DFT results

Calculations on Lu2OIBr (C2/m) with r2SCAN+D3(BJ) yield a calculated smallest valence-to-conduction band gap at the same k-point of 0.283 eV.
With GW (G₀W₀@HSE06), we obtain for CsAlS2 (C2/c) a calculated smallest valence-to-conduction band gap at the same k-point of 5.671 eV.
Calculations on C16H8F6O6S2 (P-1) with rVV10 yield a calculated smallest valence-to-conduction band gap at the same k-point of 1.812 eV.
With r2SCAN+D3(BJ), we obtain for GaAl2Se3 (C2/m) a calculated smallest valence-to-conduction band gap at the same k-point of 2.231 eV.
With DFT-r2SCAN, we obtain for CaSbO3 (C2/m) (at the lattice parameters of SrSbO3) a calculated smallest valence-to-conduction band gap at the same k-point of 2.201 eV.
Calculations on NaNbS2 (P-6m2) with MGGAC yield a calculated smallest valence-to-conduction band gap at the same k-point of 1.558 eV.
With evGW0@r2SCAN, we obtain for BaSrTi2Sn4O12 (I4mm) (+1% (001) biaxial strain) a calculated smallest valence-to-conduction band gap at the same k-point of 3.741 eV.
With DD-r2SCANH, we obtain for C2H4N2S2 (P21/c) (under an applied pressure of 1 GPa) a calculated smallest valence-to-conduction band gap at the same k-point of 4.132 eV.
Calculations on PdSBr (C2/m) with GW (G₀W₀@HSE06) yield a calculated smallest valence-to-conduction band gap at the same k-point of 2.477 eV.
Calculations on TiSeO (P31) with DD-r2SCANH yield a calculated smallest valence-to-conduction band gap at the same k-point of 2.582 eV.
With GAM, we obtain for MgCl2 (Fm-3m) a calculated smallest valence-to-conduction band gap at the same k-point of 4.117 eV. As measured, MgCl2 (R-3m) has a band gap of 9.2 eV.
With DFT-HSE06, we obtain for Y4Hf3Si3O18 (Cm) a calculated smallest valence-to-conduction band gap at the same k-point of 5.633 eV.
With r2SCAN+D3(BJ), we obtain for In2Al4As5P (P3m1) (at the lattice parameters of Ga2Al4As5P) a calculated smallest valence-to-conduction band gap at the same k-point of 1.724 eV.
Calculations on LiTaS3 (Pnma) with DFT-PBEsol yield a calculated smallest valence-to-conduction band gap at the same k-point of 0.289 eV.
With DFT-HSE06, we obtain for Mg6Te5Se (C2/m) (uniaxial strain ε = -3.6% along [010]) a calculated smallest valence-to-conduction band gap at the same k-point of 1.383 eV, a directional harmonic mean hole mass ⟨1/mh*⟩⁻¹ of 0.320 m₀, a strain energy per atom of 9.463 meV atom⁻¹ and a uniaxial stress (+ tensile, − compressive) of -3.428 GPa.
Calculations on Fe2Si8As3P5 (P1) (P1 chemical order, 58% hetero-pairs) with DFT-r2SCAN yield a calculated smallest valence-to-conduction band gap at the same k-point of 1.361 eV.
With GAM, we obtain for BiAlO3 (P21/m) a calculated smallest valence-to-conduction band gap at the same k-point of 2.702 eV.
With DFT (LDA), we obtain for C8H8N2S2 (C2/c) (at 3 GPa) a calculated smallest valence-to-conduction band gap at the same k-point of 1.272 eV.
Calculations on molybdenite (MoS2) (P63/mmc) (under an applied pressure of 2 GPa) with r2SCAN+rVV10 yield a calculated smallest valence-to-conduction band gap at the same k-point of 1.781 eV.
Calculations on C3H6N8O (P21/c) (under an applied pressure of 2 GPa) with HSE06+D3(BJ) yield a calculated smallest valence-to-conduction band gap at the same k-point of 4.218 eV.
With B1WC, we obtain for In4AlP2Sb3 (Imm2) (at the lattice parameters of In4AlAs2Sb3) a calculated smallest valence-to-conduction band gap at the same k-point of 0.406 eV.
Calculations on YLuGe2O7 (C2) with LC-ωPBE yield a calculated smallest valence-to-conduction band gap at the same k-point of 11.26 eV.
With HSE12s, we obtain for SiBr4 (C2/c) (at 8 GPa) a calculated smallest valence-to-conduction band gap at the same k-point of 5.453 eV.
With GW (G₀W₀@HSE06), we obtain for Ba6TiO8 (Fm-3m) a calculated smallest valence-to-conduction band gap at the same k-point of 3.533 eV.